Calculated properties

* zinc-blende BN, B-site Ir: r2SCAN with HSE06 band edges (remark: spin-orbit coupling matters here, and is left out; less sure for a partly filled d or f shell; an unsure finite-size correction; the host's gap may be too narrow) (+2/+1) defect level above the top of the valence band 1.82 eV, (+2/+1) defect level below the bottom of the conduction band 3.97 eV
* InAl<sub>7</sub>N<sub>8</sub> [Cm], In-site Ba, chemically ordered alloy: DD-RSH-CAM (remark: this method missed its lab check) (+3/+1) defect level above the top of the valence band 0.64 eV, (+3/+1) defect level below the bottom of the conduction band 4.57 eV, (+1/0) defect level above the top of the valence band 1.67 eV, (+1/0) defect level below the bottom of the conduction band 3.54 eV, (0/-1) defect level above the top of the valence band 2.38 eV, (0/-1) defect level below the bottom of the conduction band 2.84 eV
* MgZnSe<sub>2</sub> [P-4m2], N in an interstitial position, chemically ordered alloy: G0W0@r2SCAN + r2SCAN+rVV10 relaxation energies (remark: a lower state may be missing; the host's gap may be too narrow; not converged with the cell's size; not checked against measurements) (0/-1) defect level above the top of the valence band 1.83 eV
* zinc-blende GaP [F-43m], interstitial Ga, μ<sub>tot</sub>(q = 0) = 1 μB, μ<sub>tot</sub>(q = -1) = 0 μB: r2SCAN meta-GGA (remark: one charge is never the lowest (negative U); this method missed its lab check) (0/-1) defect level above the top of the valence band 1.34 eV, (0/-1) defect level below the bottom of the conduction band 0.50 eV
* 4H-SiC [P63mc], As on Si's site next to interstitial N, in its lowest form at each charge: DD-r2SCAN (remark: its two charges lie on unlike sites or axes; not checked against measurements) (+1/0) defect level above the top of the valence band 1.82 eV, shift per unit pressure of the (+1/0) defect level measured from the valence band edge, E<sub>T</sub> − E<sub>V</sub> -8 meV/GPa, linear pressure coefficient of E<sub>CBM</sub> − ε(+1/0) 11 meV/GPa
* zinc-blende AlAs [F-43m], Te on As's site next to a vacancy of Al, in its lowest form at each charge: DD-r2SCAN (remark: the spin is unsure; not checked against measurements) (0/-1) defect level above the top of the valence band 0.86 eV, shift per unit pressure of the (0/-1) defect level measured from the valence band edge, E<sub>T</sub> − E<sub>V</sub> -16 meV/GPa, linear pressure coefficient of E<sub>CBM</sub> − ε(0/-1) -2 meV/GPa
* interstitial Co in amorphous Y<sub>2</sub>Si<sub>2</sub>O<sub>7</sub>, mean of per-cell minimum-energy sites: HSE06 on r2SCAN geometries (remark: not checked against measurements; a learned potential made the glass) (+3/+2) defect level above the top of the valence band 0.77 eV, (+2/+1) defect level above the top of the valence band 3.80 eV, (+1/-1) defect level above the top of the valence band 4.51 eV
* beta-Si<sub>3</sub>N<sub>4</sub>, N-site C neighboring a N-site vacancy, first N site 3-coordinate by Si, mean 1.74 Å, second N site 3-coordinate by Si, mean 1.74 Å, spin-only moments 0 μB (charge -2) and 1 μB (charge -3): HISS (remark: the pair isn't bound at some charges; this method missed its lab check) (-2/-3) defect level above the top of the valence band 6.25 eV, (-2/-3) defect level below the bottom of the conduction band 0.37 eV
* hawleyite (CdS), Cd-site Bi: DD-RSH-CAM + a hydrogenic model with r2SCAN's band mass (remark: spin-orbit coupling matters here, and is left out) (+1/0) defect level above the top of the valence band 2.65 eV, (+1/0) defect level below the bottom of the conduction band 0.03 eV
* CuAu-I GaAlAs<sub>2</sub>, Al-site Re, chemically ordered alloy: G0W0@r2SCAN + r2SCAN relaxation energies (remark: spin-orbit coupling matters here, and is left out; less sure for a partly filled d or f shell; a charge may not be stable; not converged with the cell's size; not checked against measurements) (0/-1) defect level above the top of the valence band 1.87 eV
* ZnTe [F-43m], Te-site vacancy, μ<sub>tot</sub>(q = +2) = 0 μB, μ<sub>tot</sub>(q = +1) = 1 μB: HSE06 hybrid DFT (remark: one charge is never the lowest (negative U)) (+2/+1) defect level above the top of the valence band 1.56 eV, (+2/+1) defect level below the bottom of the conduction band 0.69 eV
* rhombohedral BaTiO<sub>3</sub> [R3m], Ti-site W: HSE06 hybrid DFT (remark: spin-orbit coupling matters here, and is left out; less sure for a partly filled d or f shell; the host's gap is unsure) (+2/+1) defect level above the top of the valence band 3.31 eV, (+2/+1) defect level below the bottom of the conduction band 0.85 eV